the reaction Rh(EtCp)(cod)* → Rh(cyclo[CH2CH2CHCHCH2CHCHCH])(EtCp)* + H* on Rh(211) precovered with 7.9 NH per nm², 1.78 nm² cell, cod: 1,5-cyclooctadiene
functional: optB88-vdW//rev-vdW-DF2
remark: the same calculation in rev-vdW-DF2 missed its lab check on clean surfaces' barriers
transition-state energy relative to the adsorbed reactant: 1.09 eV

polar orthorhombic (Pca21) ZrO2 with Sc on 6.25% of the cation sites and Cl on 3.12% of the anion sites, stress-free, one quasi-random Zr30Sc2O62Cl2 cell
functional: DFT (LDA)
remark: not checked against measurements
mean electronic dielectric constant: 5.54

a-GaZnO (Ga:Zn = 2:1), Ga atom (bonded to 4 O; 3.66 Å from the defect) at an O vacancy with two H 3.4 and 5.8 Å away (charge +2; as one H on metal and a hydroxyl; the missing O was bonded to 2 Ga and 1 Zn; the metals nearest to the vacant site are Ga at 1.7 Å, Ga at 2.0 Å, Zn at 2.2 Å, Ga at 3.3 Å and Zn at 3.4 Å)
functional: HSE06 on r2SCAN geometries
remark: such values missed their lab check; a learned potential made the glass; includes a lasting rearrangement of the glass
⁷¹Ga quadrupolar coupling constant C_Q: 21.1 MHz

β-Si3N4(0001) with 6.0 NH2 and 6.0 NH per nm², reaction N-Ta(NMe2)4* + NH3 + NH3 → N-Ta(NH2)(NMe2)3* + HNMe2 + NH3 (co-reactant's ligand exchange; following N-H* + Ta(NMe2)5 → N-Ta(NMe2)4* + HNMe2; the grafted Ta is bonded to one NH of the surface), 1.50 nm² cell
functional: HSE06-D3(BJ)//r2SCAN+rVV10
remark: r2SCAN+rVV10 missed its lab check on barriers
activation energy from the adsorbed state: 0.99 eV
ΔE‡ relative to separated reactants: 0.55 eV
reverse energy barrier, maximum climb from a local minimum to a saddle point: 1.29 eV
overall kinetic barrier (largest E_later − E_earlier over all pairs of states, counting desorption): 0.99 eV

the reaction CH3OH* → CH3O* + H* on Ir(211) precovered with 1.6 (EtCp) per nm², 1.82 nm² cell
functional: harmonic transition-state theory on optB88-vdW//rev-vdW-DF2
remark: the same calculation in rev-vdW-DF2 missed its lab check on clean surfaces' barriers
log10(k1/s⁻¹), forward step, T = 200 °C: 10.2
log10(k1/s⁻¹), forward step, T = 300 °C: 10.7
log10(k1/s⁻¹), forward step, T = 400 °C: 11.0
log10 of the backward rate constant in site⁻¹ s⁻¹ at 300 °C and unit coverages: 3.2

gas-phase protolysis Cu(P(CH3)3)Cp + N2H4 → Cu(P(CH3)3)(NH2NH) + CpH
functional: PW6B95-D3(BJ)//ωB97X-D3(BJ)
remark: the same calculation in ωB97M-V missed its lab check on transition metals' reaction enthalpies
ΔH_rxn at 298 K: 121.7 kJ/mol

amorphous In-Ga oxide (In:Ga = 2:1), In atom (bonded to 5 O; 2.49 Å from the defect) at interstitial H (charge +1; as a hydroxyl; nearest metals In at 2.5 Å, In at 2.5 Å, In at 2.8 Å, In at 3.0 Å and In at 3.1 Å)
functional: DFT (r2SCAN)
remark: not checked against measurements; a learned potential made the glass; without the cell's charged background, about 0.2 eV higher per unit of positive charge; with the core hole its sign may differ
initial-state ΔBE(In 1s) vs. the In mean in the defect-free film: -0.08 eV
initial-state chemical shift of the In 1s XPS binding energy from the same atom's defect-free value: 0.31 eV

adsorbate-free InSb(110), reaction Zn(C2H5)2(g) → ZnC2H5* + C2H5* (dissociative adsorption; ZnC2H5 goes to the Sb atom and C2H5 to the In atom) at two bonded surface atoms (bare In and bare Sb), 1.80 nm² surface cell
functional: r2SCAN+rVV10
R(Zn-Sb) in the transition-state geometry, new bond: 2.66 Å
R(C-In) in the transition-state geometry, new bond: 2.31 Å
TS bond length of the Zn–C bond that is cleaved: 2.49 Å
lower bound on the magnitude of the imaginary frequency at the transition state: 63 cm^-1

cubic CdTe, Te self-interstitial, total spin moment of 1 μB in the +1 charge state and 0 μB in the 0 charge state
functional: DD-r2SCAN + one-dimensional multiphonon theory with HSE06 coupling
remark: from an extrapolated curve; such values missed their lab check badly, and real capture can be far faster
direct multiphonon hole capture cross-section at 300 K, charge state 0: 2.3e-16 cm²

a-InZnO (In:Zn = 1:2), O atom (bonded to 4 Zn; 3.10 Å from the defect) at interstitial H (charge +1; as a hydroxyl; nearest metals Zn at 2.4 Å, Zn at 2.5 Å, Zn at 2.6 Å, Zn at 2.7 Å and In at 2.7 Å)
functional: DFT (r2SCAN)
remark: such values missed their lab check; a learned potential made the glass
¹⁷O quadrupole coupling constant (C_Q): -0.99 MHz
EFG asymmetry parameter η: 0.82

a-In2O3, reaction In-O + NH3 → In-NH2 + H-O of one molecule with one In-O bond, single 2.1 Å bond chosen for low ETS, 5 O around the attacked In and 4 In around the leaving O, whose other bonds make 109°, 122° and 123° with this one
functional: r2SCAN on r2SCAN+rVV10 geometries
remark: barely checked against measurements; a learned potential made the glass; other bonds change too; probably about 0.2 eV too low, to judge by coupled cluster on molecules; the search is unsure in glasses with a metal; leaves out any barrier to the bond's final parting; includes a lasting rearrangement of the glass
energy of the transition state with respect to the separated reactants (free molecule and glass): 1.09 eV

hydroxylated α-Al2O3(0001) (15.3 bridging OH/nm²), band of the symmetric Si-C stretch of CH3 bonded to Si (one mode per cell) at the reacting site before the step O-SiMe3* + AlMe3 → O-AlMe2* + SiMe4 (earlier: SiMe3(NMe2) binds at O-H and loses NMe2 as HNMe2), cell area 1.4 nm²
functional: DFT (PBEsol)
remark: not checked against measurements
absolute IR intensity A per cell (E-field perpendicular to the surface): 4.9 km/mol